{"formula": "MgNiRh2N", "sg": "P4/mmm", "xc": "r²SCAN", "magnitude of the N quadrupole coupling constant [MHz]": 0.647, "highest-frequency N NQR line [MHz]": 0.485}
{"formula": "CaRuIrP2", "sg": "P3221", "xc": "r²SCAN", "magnitude of the Ru quadrupole coupling constant [MHz]": 87.1, "highest-frequency Ru NQR line [MHz]": 25.9, "P-site Vzz [×10²¹ V/m²]": -3.63, "asymmetry parameter η of the P EFG tensor": 0.90}
{"formula": "La2NiGa", "sg": "P21/m", "xc": "r²SCAN", "magnitude of the Ga quadrupole coupling constant [MHz]": 22.4, "highest-frequency Ga NQR line [MHz]": 11.4}
{"formula": "La2Ir2Cu", "sg": "Immm", "xc": "r²SCAN", "magnitude of the Cu quadrupole coupling constant [MHz]": 40.7, "highest-frequency Cu NQR line [MHz]": 20.9}